Computed values

formula, symmetry, system, method, remark, ω_max(Γ) [cm⁻¹]
MgCdPI, P3m1, -0.5% biaxial strain in the (0001) plane, LDA, without LO-TO splitting, 400
HfS2 (hafnium disulphide), -, nanosheet, PBEsol, without LO-TO splitting, 324
SnS (tin(II) sulfide), -, "nanosheet, both in-plane lattice constants changed by +3%", PBE, without LO-TO splitting, 297
Ni2MgGe, Fm-3m, -, PBE, doubtful; without LO-TO splitting, 332